Computed values

gas-phase dissociative electron attachment e⁻ + ZrCpBr → ZrBr + Cp⁻ by ωB97M-V//ωB97X-D3(BJ) (remark: not checked against measurements; a ground state's spin is unsure) => thermochemical threshold energy at 0 K 3.23 eV
the gas-phase dissociative electron attachment e⁻ + TaCl2(NH2) → TaCl2⁻ + NH2 by PBE0-D3(BJ)//ωB97X-D3(BJ) (remark: not checked against measurements; a ground state's spin is unsure) => thermochemical threshold energy at 0 K 2.98 eV
gas-phase reaction e + H<sub>2</sub>NCH<sub>2</sub>CH<sub>2</sub>NH<sub>2</sub> → NH<sub>2</sub>CHCH<sub>2</sub>NH<sub>2</sub> + H⁺ + 2e, parent molecule: ethylenediamine by r2SCAN-D4//ωB97X-D3(BJ) => thermochemical threshold energy at 0 K 17.20 eV
the gas-phase dissociative ionization e⁻ + MoCl5(NHMe2) → MoCl5 + HNMe2⁺ + 2 e⁻ by PBE0-D3(BJ)//ωB97X-D3(BJ) (remark: not checked against measurements) => thermochemical threshold energy at 0 K 9.19 eV
gas-phase dissociative ionization e⁻ + Ta(NtBu)H → Ta(NtBu)⁺ + H + 2 e⁻ by CCSD(T)//ωB97X-D3(BJ) (remark: not checked against measurements; a ground state's spin is unsure; lacks the spin-orbit correction) => thermochemical threshold energy at 0 K 9.43 eV
the gas-phase dissociative ionization e⁻ + tBuI → CH3CICH3 + CH3⁺ + 2 e⁻, parent molecule: tert-butyl iodide by r2SCAN-D4//ωB97X-D3(BJ) => thermochemical threshold energy at 0 K 13.43 eV
H atom loss on electron ionization of gaseous WH<sub>6</sub> leaving a rearranged WH<sub>5</sub>⁺ cation and 2 free electrons by B2GP-PLYP-D3(BJ)//ωB97X-D3(BJ) (remark: not checked against measurements) => thermochemical threshold energy at 0 K 11.22 eV
gas-phase dissociative electron attachment e⁻ + GeMe(OMe) → Ge(OMe) + CH3⁻ by PBE0-D3(BJ)//ωB97X-D3(BJ) (remark: not checked against measurements) => thermochemical threshold energy at 0 K 2.81 eV
gas-phase dissociative ionization e⁻ + As(vinyl)2 → As(vinyl) + C2H3⁺ + 2 e⁻ by PBE0-D3(BJ)//ωB97X-D3(BJ) (remark: not checked against measurements) => thermochemical threshold energy at 0 K 11.78 eV
gas-phase reaction e + HfFCl<sub>3</sub> → HfFCl<sub>2</sub> + Cl⁺ + 2e by CCSD(T)//ωB97X-D3(BJ) (remark: not checked against measurements) => thermochemical threshold energy at 0 K 18.12 eV
electron-impact fragmentation of CBrI<sub>2</sub> gas into the cation CBrI⁺ and the atomic anion I⁻ by r2SCAN-D4//ωB97X-D3(BJ) (remark: not checked against measurements) => thermochemical threshold energy at 0 K 7.15 eV
Mo(CO)3(NH3)⁻ formation through loss of neutral CO in DEA to gaseous Mo(CO)4(NH3) by B2GP-PLYP-D3(BJ)//ωB97X-D3(BJ) (remark: not checked against measurements) => thermochemical threshold energy at 0 K 0.78 eV
gas-phase dissociative ionization e⁻ + TaCl(OMe) → Ta(OMe) + Cl⁺ + 2 e⁻ by B2GP-PLYP-D3(BJ)//ωB97X-D3(BJ) (remark: not checked against measurements; a ground state's spin is unsure; spin-contaminated) => thermochemical threshold energy at 0 K 18.36 eV
the gas-phase dissociative ionization e⁻ + Si(nBu)F2 → Si(nBu)F + F⁺ + 2 e⁻ by ωB97M-V//ωB97X-D3(BJ) (remark: not checked against measurements) => thermochemical threshold energy at 0 K 22.47 eV
gas-phase dissociative ionization e⁻ + CoMe → Co + CH3⁺ + 2 e⁻ by B2GP-PLYP-D3(BJ)//ωB97X-D3(BJ) (remark: not checked against measurements; the double hybrid and the other functionals disagree; spin-contaminated; an electronic state is unsure) => thermochemical threshold energy at 0 K 11.52 eV
gas-phase dissociative ionization e⁻ + tBuCHO → (CH3)3CCO + H⁺ + 2 e⁻, parent molecule: 2,2-dimethylpropanal by B2GP-PLYP-D3(BJ)//ωB97X-D3(BJ) (remark: this method's mean absolute error is over its lab check's limit) => thermochemical threshold energy at 0 K 17.25 eV
the gas-phase dissociative electron attachment e⁻ + GaMe2(PH3) → GaMe(PH3)⁻ + CH3 by CCSD(T)//ωB97X-D3(BJ) (remark: not checked against measurements; a structure keeps a stray imaginary mode) => thermochemical threshold energy at 0 K 1.60 eV
gas-phase dissociative electron attachment e⁻ + Ta(NtBu)(NMe2) → Ta(NMe2) + NtBu⁻ by PBE0-D3(BJ)//ωB97X-D3(BJ) (remark: not checked against measurements) => thermochemical threshold energy at 0 K 5.60 eV
the gas-phase ion-pair formation e⁻ + TiCl4(PMe3) → TiCl3(PMe3)⁺ + Cl⁻ + e⁻ by r2SCAN-D4//ωB97X-D3(BJ) (remark: not checked against measurements) => thermochemical threshold energy at 0 K 6.57 eV
gas-phase ion-pair formation e⁻ + AlMe2(nPr) → AlMe(nPr)⁺ + CH3⁻ + e⁻ by PBE0-D3(BJ)//ωB97X-D3(BJ) (remark: not checked against measurements) => thermochemical threshold energy at 0 K 9.36 eV
the gas-phase dissociative electron attachment e⁻ + CHF2CH2 → CH2=CF2 + H⁻, parent molecule: 2,2-difluoroethyl radical by CCSD(T)//ωB97X-D3(BJ) (remark: not checked against measurements) => thermochemical threshold energy at 0 K 0.79 eV
gas-phase dissociative electron attachment e⁻ + HfCpF → HfF + Cp⁻ by r2SCAN-D4//ωB97X-D3(BJ) (remark: not checked against measurements) => thermochemical threshold energy at 0 K 2.69 eV
gas-phase dissociative ionization e⁻ + SiMe3(nBu) → SiMe2(nBu)⁺ + CH3 + 2 e⁻ by PBE0-D3(BJ)//ωB97X-D3(BJ) (remark: not checked against measurements) => thermochemical threshold energy at 0 K 9.54 eV
gas-phase dissociative electron attachment e⁻ + NiCp2 → NiCp + Cp⁻ by ωB97M-V//ωB97X-D3(BJ) (remark: not checked against measurements) => thermochemical threshold energy at 0 K 1.60 eV
dissociative ionization of gaseous LaS by electron impact to give La + S⁺ + 2 e⁻ by r2SCAN-D4//ωB97X-D3(BJ) (remark: not checked against measurements; includes a large, rough spin-orbit shift; an atom's spin-orbit lowering may be too small) => thermochemical threshold energy at 0 K 16.08 eV
gas-phase dissociative ionization e⁻ + SiH3(OSiMe3) → SiH3⁺ + OSiMe3 + 2 e⁻ by CCSD(T)//ωB97X-D3(BJ) (remark: not checked against measurements) => thermochemical threshold energy at 0 K 13.66 eV
gas-phase dissociative ionization e⁻ + AlCl2(OSiMe3) → AlCl2 + OSiMe3⁺ (rearranged) + 2 e⁻ by r2SCAN-D4//ωB97X-D3(BJ) (remark: not checked against measurements) => thermochemical threshold energy at 0 K 11.57 eV
gas-phase ion-pair formation e⁻ + SiF3(OMe) → SiF2(OMe)⁺ + F⁻ + e⁻ by CCSD(T)//ωB97X-D3(BJ) (remark: not checked against measurements) => thermochemical threshold energy at 0 K 11.59 eV
the gas-phase ion-pair formation e⁻ + AsF → As⁺ + F⁻ + e⁻ by CCSD(T)//ωB97X-D3(BJ) (remark: not checked against measurements; an atom's spin-orbit lowering may be too small) => thermochemical threshold energy at 0 K 10.56 eV
e + CFBrI<sub>2</sub> → Br + CFI<sub>2</sub>+ + 2e (dissociative ionization, gas phase) by CCSD(T)//ωB97X-D3(BJ) => thermochemical threshold energy at 0 K 10.08 eV
gas-phase ion-pair formation e⁻ + HfCp2Cl2 → HfCp2Cl⁺ + Cl⁻ + e⁻ by ωB97M-V//ωB97X-D3(BJ) (remark: not checked against measurements) => thermochemical threshold energy at 0 K 6.96 eV
the gas-phase dissociative ionization e⁻ + TaCl(NH2) → TaCl + NH2⁺ + 2 e⁻ by CCSD(T)//ωB97X-D3(BJ) (remark: not checked against measurements; a ground state's spin is unsure) => thermochemical threshold energy at 0 K 15.69 eV